DFT results

Zr2Ti3Ir (space group P63/mmc); r²SCAN; unscreened Drude plasma energy: 2.43 eV; lowest plasmon frequency: 17.52 eV; −ε1/ε2 at 633 nm: 0.39; solar absorptivity of the opaque material: 38 %; T_lum (film thickness 10 nm): 25 %; hyperbolic bandwidth: 0.00 eV
CaYNi2Si4 (space group #38); r²SCAN; unscreened Drude plasma energy: 4.89 eV; unscreened plasma energy (minimum over polarisation directions): 3.68 eV; lowest plasmon frequency: 16.50 eV; solar absorptivity of the opaque material: 46 %; T_lum (film thickness 10 nm): 33 %; hyperbolic bandwidth: 0.00 eV